{"formula": "In-Ga-Zn oxide (amorphous, 1:1:2 metal atomic ratio)", "case": "O atom (bonded to 1 In and 2 Ga at 1.87 to 2.26 Å), sample 1, generated by quenching, no defect introduced", "xc": "r2SCAN with semicore states", "remark": "such values missed their lab check; a learned potential made the glass", "¹⁷O quadrupolar coupling constant C_Q [MHz]": -4.00}
{"formula": "amorphous In-Ga-Zn oxide (In:Ga:Zn = 1:3:6)", "case": "O atom (bonded to 1 Ga and 3 Zn; 2.81 Å from the defect) at an O vacancy (charge 0; the missing O was bonded to 1 Ga and 2 Zn; nearest metals Ga at 1.5 Å, Zn at 1.6 Å, Zn at 2.6 Å, Ga at 2.9 Å and Zn at 3.7 Å)", "xc": "r2SCAN meta-GGA", "remark": "such values missed their lab check; a learned potential made the glass; includes a lasting rearrangement of the glass; the sign means little, as η is near 1", "¹⁷O quadrupolar coupling constant C_Q [MHz]": 1.99, "quadrupole asymmetry parameter η": 0.92}